TASK on r2SCAN geometries predicts that As-site-doped BAs (F-43m) with 5.7×10²⁰ Se atoms per cm³ (1.56% of that sublattice) (periodic array of neutral dopants, at the undoped r2SCAN lattice, no spin-orbit coupling) (remark: the same calculation in HSE06 missed its lab check) has a calculated carrier-induced bandgap shift at matched electron density (undoped host, uniform neutralising background) of -0.010 eV, an optical effective mass of the undoped host with the same number of electrons added in a jellium background of 0.312 m_0 and a bare plasma energy of the jellium-doped host at the same electron density of 1.59 eV. RPBE//r2SCAN+rVV10 predicts that the reaction SiHCl2* → SiHCl* + Cl* (decomposition of an adsorbed fragment; the group's Cl moves to a surface Ge atom that is three or more bonds from its site, and its Si atom bonds to a surface Ge atom that is two bonds from its site) at the two atoms of one dimer (Ge-SiHCl2 and Ge-H) on otherwise clean Ge(001)-2×1 (2.56 nm² cell) (remark: not checked against measurements; the reference surface relaxed to a lower form) has a reaction energy into the product at the optimal site identified of 0.02 eV. LC-ωPBE-D3(BJ)/SMD//B3LYP-D4 predicts that Ge-Si bond breaking by H2O, with assistance from NH3, in the water-solvated Ge(SiH3)3-SiH3 cluster model of SiGe (3 further explicit waters, etchant at 1 mol/L, direct path with no adduct) (remark: this method missed its lab check) has a ΔG(separated reactants → reactant complex) at 25 °C of 30.8 kJ mol⁻¹, a G(TS1) − G(separated reactants) for Ge-O formation and Ge-Si cleavage at 25 °C of 198.5 kJ mol⁻¹, a ΔG(INT) relative to isolated reactants (bond cleaved, new group on central atom, T = 25 °C) of 169.3 kJ mol⁻¹, a G(TS2) − G(separated reactants) for H transfer at 25 °C of 174.9 kJ mol⁻¹ and a relative Gibbs energy of the post-reaction complex (25 °C, separated reactants as zero) of 53.2 kJ mol⁻¹. r2SCAN+rVV10 predicts that the reaction H2O(g) → OH* + H* (dissociative adsorption) at the two atoms of one dimer (bare As and bare As) on clean InAs(001)-β2(2×4) (the dimer is a top one, 2.96 nm² cell) (remark: the adsorbed state is at another site) has a zero-point energy correction to the activation energy from the adsorbed state of -0.17 eV and a ΔZPE_ads before reaction of 0.08 eV. RPBE gives a single Rh adatom at an A step (with a square microfacet) of Al(111) (remark: the same calculation in r2SCAN+rVV10 missed its lab check on barriers; the adatom is metastable, as it's lower once it enters or rearranges the surface; it may sink or react before it hops) an upper-terrace surface diffusion activation energy, hop mechanism of 0.151 eV and an activation energy for adatom hopping along the foot of the step of 0.671 eV. PBEsol gives the band of the umbrella of CH3 bonded to Si (3 modes per cell) at the reacting site after the step O-H* + SiMe3(NMe2) → O-SiMe3* + HNMe2 on α-quartz SiO2(10-10) with 7.6 vicinal silanols per nm² (1.3 nm² cell) (remark: not checked against measurements; the product may have lower forms; rough, from few k-points) an IR band intensity per simulation cell (sum over both field directions parallel to the surface) of 100 km/mol. HSE06 predicts that the (W_Hf + Al_Hf) complex in HfZrO4 (HZO) [Pc] (polar orthorhombic phase, Hf and Zr in alternate (001) planes, charge -1, spin 1, about C1 symmetry, nucleus: Zr with 7 O at 2.02 to 2.34 Å, 3.41 Å from the atom with the most spin) (remark: hardly checked against measurements for such a metal; the isotropic part is numerically unsure by about 3 MHz; the isotropic part lacks core polarization) has an isotropic component of the ⁹¹Zr hyperfine tensor of -5.30 MHz. LAK on r2SCAN geometries predicts that Te-site-doped CdTe (F-43m) with 9.0×10²⁰ P atoms per cm³ (6.25% of that sublattice) (periodic array of neutral dopants, at the undoped r2SCAN+rVV10 lattice, no spin-orbit coupling) (remark: not checked against measurements) has a ΔE_VBM (doped minus undoped, host cores aligned) of 0.081 eV, a spectral weight retained by the valence band edge of 96 %, a P character of the VBM of 6.7 %, a shift of the conduction band minimum on doping, referenced to the host atomic cores of 0.033 eV, a spectral weight P_Km(k) of the conduction band edge state of 99 % and a P character of the CBM of 3.1 %. HSE06 predicts that substitutional Ga on the Si site near the interface of SiO2 on the polar faces of Al0.25Ga0.75N (2.3 Å into the amorphous SiO2 from interface 1, the metal face, (0001), of Al0.25Ga0.75N against SiO2, at a site bonded to 4 O) (remark: one site in one model) has a spin-only total magnetic moment of the supercell, charge state +1 of 0.00 Bohr magnetons, a length of the shortest bond formed by the Ga atom, with O, charge state +1 of 1.749 Å and an IAO charge of the Ga atom, charge state +1 of 1.24 e. optB86b-vdW on r2SCAN geometries gives Mg migration by the vacancy mechanism in RhAl [Pm-3m] (on Rh's site, paired with a vacancy of Rh) (remark: the same calculation in r2SCAN missed its lab check; an upper bound) a diffusion activation energy at constant vacancy concentration of 3.31 eV. ωB97M-V/SMD//B3LYP-D4 gives Si–N bond cleavage in water of the SiON model cluster Si(OSiH3)2(NH2)–NHSiH3 by HF2⁻ accompanied by NH4⁺ (3 further explicit waters, etchant at 1 mol/L, its parts already together, associative path) (remark: this method missed its lab check; the change with temperature is unreliable; probably overstates the barrier, as another protonated group would leave first; ωB97M-V's Si-N barriers are far below those from measured etch rates) a Gibbs energy of activation at 80 °C taken as the largest increase from the reactants or any preceding minimum of 40.2 kJ mol⁻¹ and a log10 of the Eyring rate constant per bond (s⁻¹) at 80 °C and 1 M preassociated etchant of 6.9. RPBE//r2SCAN+rVV10 gives the etch step *ZnF + HF(g) → *ZnF-F + H (on 1 O), where F is shared with Zn and Zn (HF splitting its H-F bond) on fluorinated wurtzite ZnO(0001) with 5.6 bridging F per nm² (at a site with one Zn that starts bonded to O at 1.93, O at 1.93, O at 1.94 and F at 2.07 Å, 1.08 nm² cell) (remark: not checked against measurements; a barrierless path may exist; the polar slab has an unscreened field) an activation energy from the adsorbed state of 1.41 eV, a TS energy relative to isolated reactants of 0.83 eV and a reverse barrier height of 0.65 eV.